TiNi3Al4 [I4/mmm], (100) surface, 5.8 Å film by PBEsol → workfunction 4.62 eV
TiNbCAs [No. 164], C_Ti^0, 32-atom cell by r2SCAN → electronic density of states near the Fermi level (within about 0.4 eV) 0.369 states/eV per atom
Hf3NbAl8 [No. 160], V_Hf^0 (next to 12 Al and 4 Hf), 48-atom cell, from the pure elements by r2SCAN+SOC (remark: doubtful: it includes the strain energy of another functional's geometry) → ΔEf 3.10 eV
Sc3NiGa3Si2 [No. 157], Ni_Si^0, 27-atom cell, from the pure elements by LDA (remark: doubtful: it includes the strain energy of another functional's geometry) → ΔEf -0.01 eV